First-principles data

Formula & Case & Method & Remark & Average length of the stretching bonds [Å] \\
\hline
hydroxylated (101) face of α-cristobalite SiO2 with 4.9 OH nm⁻² present as single silanols & band of the Si-O stretch of OH bonded to Si (mixed with the motion of the slab's own bonds; 2 modes per cell) at the reacting site after the step O-H* + Si(nPr)Cl3 → O-SiCl3* + C3H8, 1.6 nm² supercell & DFT-PBEsol & the product may have lower forms & 1.630 \\